crystal	space group	case	method	remark	result
hexagonal ZnTe	P6_3mc, hexagonal	Mg-on-Zn substitution (Mg_Zn), sublattice concentration 1/18	HSE06	-	a-axis lattice constant 4.351 Å; lattice parameter c 7.149 Å; doped-site bond distance d_avg, averaged over the 4 nearest neighbours 2.764 Å; relative change in volume per atom 0.881 %
Gd2CuO4(1 0 0)	I4/mmm, tetragonal	3.9 Å thick film	PBEsol	doubtful	spin polarization ratio near the Fermi energy 32.00 %